We ran RPBE on a (100) film of TaWGe2Si2 (thickness ≈ 8 Å, indices referred to the ordered cell) and found that its work function is 4.23 eV.
When a hexagonal ThCu2(10-11) slab (P6/mmm, no. 191) (d_slab = 10.1 Å) is calculated with r2SCAN, the work function is 3.14 eV.